Si-terminated bare CoSi₂(111) surface (outermost trilayer Si-Co-Si), surface Co atom (bonded to 6 Si, and to Cl and Ta of the adsorbate; 0.5 Å below the adsorbate-free surface's top heavy atom) beside reacted TaCl5 (split into Cl3Ta (on Co and Si), Cl (on Si) and Cl (on Co and Si)), surface concentration Γ = 0.91 nm⁻² by r2SCAN ΔSCF on r2SCAN+rVV10 geometries (remark: its lab check passed, but had no case like this; other products may be lower) => Co 2p3/2 CLS relative to the substrate component -0.27 eV, Co 2p3/2 XPS shift due to initial-state effects, measured from the substrate's own peak -0.05 eV, final-state contribution to the Co 2p3/2 core-level shift relative to the substrate peak -0.22 eV
bare Co(0001), surface Co atom (bonded to 9 Co, and to Cl of the adsorbate; 0.1 Å above the adsorbate-free surface's top heavy atom; one of 7 alike) beside the adsorbed product of the step MoCl4* → MoCl3* + Cl* (earlier: MoCl5 dissociates at its bond to Cl), coverage 1.19 per nm² by PBEsol ΔSCF on r2SCAN+rVV10 geometries (remark: its lab check passed, but had no case like this; the product may have lower forms; about the mean of a spin-split line) => Co 2p3/2 CLS relative to the substrate component -0.21 eV